First-principles data

HSE06 hybrid DFT gives triclinic Sn4Ag3KGe3Si3As12 (space group P1) a calculated minimum direct band gap of 0.62 eV.